Compound, Space group, Case, Theory, Remark, Result
Cr segregant at the O-terminated Ir(111)/SiO2(0001) coincidence interface (SiO2 as α-quartz), -, "solute coverage 1 atom per 0.83 nm², 13:4 coincidence cell, 13.9° rotation, SiO2 strained -0.4% and -0.4%", DFT-r2SCAN, "this method missed its lab check; an idealized interface, with no sites tried inside the SiO2; the partner has distorted; the fracture surfaces are metastable; the bare oxygen-rich face may have a lower form", "free-surface minus interface segregation energy per solute atom (Rice-Wang, negative = embrittling), with the solute on the Ir fracture surface 1.52 eV; solute-induced change in work of separation, with the solute on the Ir side after fracture 0.29 J m-2"
bare Ir(111), -, "Cl atom (bonded to W, and to Ir of the surface; Cl-W 2.40 Å, Cl-surface Ir 2.40 Å; one of 2 alike) of intact adsorbed WCl5, coverage 0.98 per nm²", r2SCAN+rVV10, -, vertical offset Δz from the highest non-H atom of the pre-adsorption surface 2.5 angstrom
diamond cubic Si, Fd-3m, "S on Si's site next to interstitial F, net spin 0 μB at charge +1 and 1 μB at charge 0", DFT-HSE06, it has rearranged away from the named sites; depends on the cell's size; such values missed their lab check, "Franck–Condon relaxation energy in charge state +1 after a vertical transition from charge state 0 0.02 eV; Huang–Rhys factor on the q = +1 potential energy surface, starting from the q = 0 structure 0.46; ħω_eff, charge state q = +1, along the +1/0 configuration coordinate 33 meV; Franck–Condon relaxation energy in charge state 0 after a vertical transition from charge state +1 0.01 eV; Huang–Rhys factor on the q = 0 potential energy surface, starting from the q = +1 structure 0.44; ħω_eff, charge state q = 0, along the +1/0 configuration coordinate 32 meV"
rutile stannic oxide, -, "Al-for-Sn substitution neighboring a Ta-for-Sn substitution, lowest-energy configuration for each charge state", DD-r2SCAN, not checked against measurements, "algebraically smallest eigenvalue of Pij, the elastic dipole tensor, in the 0 charge state (positive if the crystal expands) -18.8 eV; intermediate principal elastic dipole component, charge 0 (sign convention: positive = expansive) -14.1 eV; maximum eigenvalue of the elastic dipole tensor Pij for q = 0 (positive = expansive) -9.9 eV"
amorphous In-Ga-Zn-O (In:Ga:Zn = 1:3:2), -, "In atom (bonded to 6 O; 3.78 Å from the defect) at an O vacancy holding one H (charge +1; as H on metal; the missing O was bonded to 2 Ga and 2 Zn; nearest metals Zn at 1.7 Å, Ga at 1.9 Å, Ga at 2.3 Å, Zn at 2.4 Å and Ga at 3.4 Å)", DFT-r2SCAN, "not checked against measurements; a learned potential made the glass; without the cell's charged background, about 0.2 eV higher per unit of positive charge; with the core hole its sign may differ", "In 1s binding energy shift in the initial-state approximation, relative to the In mean in the pristine film 0.05 eV; initial-state In 1s core-level shift (CLS) from the same atom's binding energy in the pristine structure 0.40 eV"
amorphous InGaZnO4 with 6.9 OH per nm², -, "surface Zn atom (bonded to 4 O; 2.5 Å below the adsorbate-free surface's top heavy atom) beside the adsorbed product of the step O-HfCl3* + H2O → O-HfCl2(OH)* + HCl (earlier: HfCl4 binds at O-H and loses Cl as HCl), coverage 0.86 per nm²", HSE06 ΔSCF on r2SCAN+rVV10 geometries, "its lab check passed, but had no case like this; one small patch, and a learned potential made the glass; the surface is metastable, as it has a lower form; its calibration, in a metal, may not carry over; the product may have lower forms", "Zn 2p3/2 core ionization energy (relative to the vacuum level of the surface with no adsorbate, calibrated using one experimental peak) 1026.11 eV"
amorphous Ta2O5, -, "reaction Ta-O + CH3OH → Ta-OCH3 + H-O of one molecule with one Ta-O bond, at one 1.9 Å bond picked for a low transition state, with the attacked Ta bonded to 6 O, and the leaving O to 2 Ta at an angle of 130° to the bond, at the transition state", r2SCAN+rVV10, a learned potential made the glass; other bonds change too; the attacked bond doesn't fully break, imaginary-mode wavenumber with the rest of the host held rigid 230 cm⁻¹; d(Ta–O) between the attacked and leaving atoms 2.02 angstrom; distance between the attacked Ta and the O of the molecule 2.42 angstrom; d(O_molecule–H_transferred) 1.33 angstrom; distance of the transferred hydrogen atom from the leaving oxygen atom 1.09 angstrom
intermediate state in Ti-O bond cleavage by HF(aq) in TiO2 modeled as the cluster Ti(OH)3-OTi(OH)3, -, "2 further explicit waters, etchant at 1 mol/L, a path on which the metal first binds the new group; at this point: with the bond whole and a new group other than water on the metal", B3LYP-D4/C-PCM, -, Ti-O bond distance (bond to the leaving group) 1.893 angstrom; titanium–fluorine distance in the new bond 1.856 angstrom; entering group–reaction centre–leaving group bond angle 163 degrees
(001)-oriented polar orthorhombic Hf0.5Zr0.5O2 (space group Pca2_1) between short-circuited (110)-oriented molybdenum electrodes, -, "film thickness 8 cation layers, ordered cations, bcc Mo constrained to the film's in-plane lattice, abrupt junctions, one domain, P vs. cubic fluorite, F inserted at the top interface at 1/2 per cation of the last plane", r2SCAN+rVV10, "not checked against measurements; such voltages were far off in lab checks, mostly with the wrong sign", built-in potential at zero displacement field (top minus bottom electron barrier) 0.02 V
"rearranged form of fluorinated wurtzite ZnO(10-10), with F", -, "recoil ejection of O from the surface, kick along the outward normal to the O atom, which has 4 O-Zn bonds to the surface and lies 1.75 Å below the highest atom, 1.34 nm² cell at 0 K", HSE06 on r2SCAN geometries, not checked against measurements, "unrelaxed binding energy of O (cost of removal as a neutral atom, all atoms fixed) 6.73 eV"
amorphous In-Ga-Zn-O (In:Ga:Zn = 2:1:3), -, "O atom (neighbours Ga at 1.84 Å (which has 4 O), In at 2.13 Å (5 O), In at 2.15 Å (5 O); 2.36 Å from the defect) at an O vacancy (charge 0; the missing O was bonded to 1 In, 1 Ga and 2 Zn; nearest metals Zn at 1.6 Å, Zn at 1.6 Å, In at 2.0 Å, Ga at 2.3 Å and Zn at 3.3 Å)", DFT-r2SCAN, not checked against measurements; a learned potential made the glass; with the core hole its sign may differ, "O 1s binding energy shift in the initial-state approximation, relative to the O mean in the pristine film 0.16 eV; initial-state O 1s core-level shift (CLS) from the same atom's binding energy in the pristine structure 0.69 eV"
iron monoaluminide (111), #221, "16.4 Å thick slab, stepped cleavage, 4.02 × 6.96 Å surface cell, Al atom 0.01 Å below the topmost atom", DFT-r2SCAN, "a lower, probably false magnetic state was set aside", Bader charge 1.49 e; closest Al-Fe contact 2.344 angstrom
α-gallia, #167, "interstitial Mg atom, q = +2, w/o free-carrier scattering, directional avg.", PBEsol (partly with r2SCAN force constants) + T-matrix and Boltzmann transport, the same calculation in r2SCAN missed its lab check on dopants that give free carriers; the defect's scattering is probably a little low, "phonon thermal conductivity at 300 K and a defect density of 1 × 10¹⁷ cm⁻³ 15.2 W m-1 K-1; phonon thermal conductivity at 300 K and a defect density of 1 × 10¹⁸ cm⁻³ 15.2 W m-1 K-1; κ_lat(300 K) at a defect concentration of 1×10¹⁹ cm⁻³ 14.8 W m-1 K-1; lattice thermal conductivity κL (300 K, 1e20 defects/cm³) 12.4 W m-1 K-1; lattice thermal conductivity κL (300 K, 1e21 defects/cm³) 7.03 W m-1 K-1"
zinc-blende ZnSe, F-43m, "Pb on Zn's site, in the growth that favours it most, with chemical potentials relative to the elements of -1.34 eV for Pb and -1.7 eV for Zn", r2SCAN with HSE06 band edges, not checked against measurements, "defect formation energy ΔHD,q (q = +2, EF = EV) 0.19 eV; defect formation energy ΔHD,q (q = +1, EF = EV) 0.55 eV; defect formation energy ΔHD,q (q = 0, EF = EV) 1.50 eV; ΔHf (EF = E_VBM + Eg/2) 1.50 eV"
zinc-blende InP, F-43m, "C on P's site next to O on P's site, in its lowest form at each charge", DD-r2SCAN, -, "relaxation volume in charge state 0 -33.7 Å^3; (dE_f/dε_∥)_min over orientations, (001) biaxial strain, tension positive, q = 0 119 meV/%; largest (most positive or least negative) strain derivative of the formation energy among defect orientations, (001) biaxial tension, q = 0 144 meV/%; strain derivative of the defect formation energy for uniaxial stress along [110] (tensile strain positive), charge state 0, minimum over defect orientations 25 meV/%; rate of change of the formation energy with uniaxial-stress tensile strain along [110], q = 0, highest value over orientations 96 meV/%"
substitutional Zr on an Al site near the amorphous ZrO2/amorphous Al2O3 interface, -, "at a depth of 0.8 Å in amorphous Al2O3 from interface 1, 5-fold coordinated by O", TASK, one site in one model; shallow levels aren't counted; includes a wider rearrangement of the stack, thermodynamically stable charge state with EF at the valence band maximum of amorphous ZrO2 1 e; most stable charge state when EF lies at the CBM of a-ZrO2 -1 e
hafnium orthosilicate, #141, "La-for-Hf substitution neighboring a La-for-Hf substitution, charge -1, spin 1/2, about C2h symmetry, nucleus: Hf with 8 O at 2.07 to 2.33 Å, 4.51 Å from the atom with the most spin, mean of 2 alike", DD-PBE0 on HSE06 geometries, -, N↑ − N↓ in the atom's Voronoi cell -0.004 electrons
A-lanthanum(III) oxide, -, "Al-for-La substitution neighboring a N-for-O substitution, C1-symmetric defect at the 4-fold O site, q = +2", DFT-r2SCAN, -, nitrogen–oxygen bond distance in the defect center 1.382 angstrom; mean Al–O distance (defect Al to 3 O neighbours) 1.783 angstrom; net spin magnetic moment 1 μ_B
ferroelectric lithium tantalate, -, Pb-for-Ta substitution, r2SCAN with HSE06 band edges, "spin-orbit coupling matters here, and is left out; a charge may not be stable; the host's gap is unsure; this method missed its lab check", E(−1/−3) - E_VBM 3.78 eV; E_CBM - E(−1/−3) 1.66 eV
β-Si3N4 (10-10) facet taken from the bare state to a loading of 2.3 adsorbed HBr per nm², -, simulation cell with a 1.32 nm² cross-section parallel to the surface, r2SCAN+rVV10, "a rebuilt layer, which a real surface needn't reach", "initial mean Bader charge of surface Si later bonded to 1 added Br 3.12 e; mean net atomic charge (Bader) after modification, surface Si with 1 added Br neighbors 3.13 e; avg. Si-N back bond length, surface before modification, intact bonds, surface Si with 1 added Br 1.644 angstrom; final mean length of surviving Si–N back bonds at surface Si coordinated by 1 added Br 1.720 angstrom"
gaseous V(SiMe3)Cl3, -, name: trichloro(trimethylsilyl)vanadium, ωB97M-V//ωB97X-D3(BJ), -, contribution of vanadium 3d atomic orbitals to the molecular orbital that loses an electron on vertical ionization 82 %; contribution of chlorine 3p atomic orbitals to the molecular orbital that loses an electron on vertical ionization 15 %; rms radius of the hole orbital for vertical ionization 1.2 angstrom
pristine Ti(0001), -, "ordered monolayer of the phosphonic acid C18H39O3P (R-PO(OH)2 → RPO3H* + ½ H2, R = octadecyl), grafting density 3.37 molecules/nm², 1 per simulation cell", BEEF-vdW on rev-vdW-DF2 geometries, "this kind of calculation missed its lab check; r2SCAN+rVV10's magnetism here may be an artefact; such changes were mostly too negative; a packing with broken molecules is lower, so the layer may not last; without spin, though the layer may be magnetic", coating-induced work function change -1.82 eV
amorphous In-Ga-Zn-O (In:Ga:Zn = 5:1:6), -, "O atom (neighbours Zn at 2.03 Å (which has 5 O), In at 2.06 Å (5 O), In at 2.14 Å (5 O), In at 2.34 Å (6 O)), undefected host, quenched structure no. 5, broadening width 1 eV, energies corrected to reproduce the experimental peak in ZnO", LAK with a full core hole on r2SCAN geometries, such values missed their lab check; a learned potential made the glass, photon energy at which the O K-edge absorption cross section first reaches 0.25 Mb 531.65 eV; O K-edge absorption centroid position in the 528–548 eV window 538.24 eV; O K-edge XAS peak position (1st of 3 peaks) 534.3 eV; O K-edge photoabsorption peak location (no. 2 of 3) 538.7 eV; O K-edge absorption peak energy (3rd of 3 peaks) 547.0 eV
α-Al2O3, R-3c, "C on Al's site next to Ca on Al's site, charge -2, atom: Ca with 6 O at 2.07 to 2.36 Å and 1 C at 2.79 Å, part of the defect", HSE06 ΔSCF on r2SCAN geometries, "such values missed their lab check, which had only other elements", Ca 2p core-level binding energy shift relative to substitutional Ca on the Al site in charge state -1 0.24 eV